Calculated properties

Q: What does r²SCAN ΔSCF on r²SCAN+rVV10 geometries give for a Hf atom (in H6HfN3; bonded to 3 N, and to 2 N of the surface) of the adsorbed product of the step N-Hf(NH2)2(NEtMe)* + NH3 → N-Hf(NH2)3* + HNEtMe (earlier: Hf(NEtMe)4 binds at N-H and loses NEtMe as HNEtMe, then NH3 replaces the grafted group's NEtMe with NH2, releasing HNEtMe (twice)) on β-Si3N4(0001) with 6.0 NH2 and 6.0 NH per nm² (coverage 0.67 per nm²) (remark: not checked against measurements; the product may have lower forms; less sure for a transition metal in a compound)?
A: The core-level Hf 4f7/2 binding-energy shift (relative to Hf bonded to 4 N in gaseous Hf(NEtMe)4) is -0.65 eV, the initial-state part of the Hf 4f7/2 shift (relative to Hf bonded to 4 N in gaseous Hf(NEtMe)4) is -0.17 eV and the final-state (screening) part of the Hf 4f7/2 shift (relative to Hf bonded to 4 N in gaseous Hf(NEtMe)4) is -0.48 eV.

Q: What does transition-state theory on rev-vdW-DF2//r²SCAN+rVV10 give for the reaction O-InMe2* + NH3 → O-InMe(NH2)* + CH4 (co-reactant's ligand exchange; following O-H* + InMe3 → O-InMe2* + CH4; the grafted In is bonded to one O and one OH of the surface) on α-cristobalite SiO2(101) with single silanols (one OH per surface Si) at 4.9 per nm² (1.63 nm² cell) (remark: r2SCAN+rVV10 missed its lab check on barriers)?
A: The log10 of the rate of crossing the barrier in s⁻¹ (from the gas at 1 Torr, per free site, 100 °C) is -2.0, the log10 of the rate of crossing the barrier in s⁻¹ (from the gas at 1 Torr, per free site, 200 °C) is -1.1, the log10 of the rate of crossing the barrier in s⁻¹ (from the gas at 1 Torr, per free site, 300 °C) is -0.5, the log10 of the rate of crossing the barrier in s⁻¹ (from the gas at 1 Torr, per free site, 400 °C) is -0.1, the log10 of the rate constant of crossing the barrier in s⁻¹ (from the adsorbed state, 100 °C) is -1.7 and the log10 of the rate constant of crossing the barrier in s⁻¹ (from the adsorbed state, 200 °C) is 1.1.